- K2MnH6 [Fm-3m], (110) surface, 11.4 Å film: HSE06 highest spin magnetic moment among all atomic sites 2.670 Bohr magnetons